First-principles data

We ran ωB97X-D3(BJ) on gaseous OsI4⁻ (quartet, anion of: osmium tetraiodide) and found that its centre-to-ligand Os–I distance is 2.595 angstrom, its min ∠I-Os-I is 91 deg and its largest I–Os–I bond angle is 164 deg.

We ran ωB97X-D3(BJ) on gaseous OsI4⁺ (doublet, cation of: osmium tetraiodide) (remark: the ion may have a lower form) and found that its centre-to-ligand Os–I distance is 2.448 angstrom, its min ∠I-Os-I is 109 deg and its largest I–Os–I bond angle is 110 deg.

We ran ωB97X-D3(BJ) on gaseous OsI2 (name: osmium diiodide) and found that its centre-to-ligand Os–I distance is 2.514 angstrom and its angle I-Os-I is 180 deg.